Computed values

TiBr₄ on unpassivated CoSi₂(111), Si-Co-Si trilayer-terminated, molecular adsorption, coverage 0.91 nm⁻²; r²SCAN+rVV10 (remark: partly dissociated, with a bond stretched by over 18%; at best metastable, as a reacted form is lower in r2SCAN+rVV10); net Bader charge on the adsorbate -0.39 e; work function change on adsorption -0.24 eV